Calculated properties

Task: estimate the r²SCAN+U result for Ba₄CoO₁₂Re₂ (R3̄m, No. 166).
Answer: heat of formation -2.6 eV per atom

Task: estimate the r2SCAN meta-GGA result for lanthanum manganese oxide (Imma, No. 74).
Answer: site magnetic moment (max.) 3.39 μB, magnetization 0.78 T and magnitude of the spin polarization at the Fermi level 100 %
Experimentally, LaMnO3 (Pnma) has an ordered moment of 3.7 μB (for Mn).

Q: What does r2SCAN meta-GGA give for OsSiTa (Pnma, No. 62)?
A: The shear modulus of elasticity is 125 GPa and the modulus of elasticity in tension is 326 GPa.

Task: estimate the r2SCAN meta-GGA result for PbCu2O2(OH)2 (Cc).
Answer: heat of formation -0.9 eV per atom

Task: estimate the r2SCAN meta-GGA result for strontium silicofluoride (R3̄m, No. 166).
Answer: heat of formation -3.8 eV per atom

Task: estimate the r²SCAN+U result for F₅RbTi (R32, No. 155).
Answer: magnetic moment 0.0 Bohr magnetons per atom

Task: estimate the r2SCAN meta-GGA result for GaMg₂N₅Si₂ (P2₁, No. 4).
Answer: magnetic moment 0.0 Bohr magnetons per atom

Task: estimate the r²SCAN+U result for BiMnO₆Ta (P312, No. 149).
Answer: magnetic moment 0.0 Bohr magnetons per atom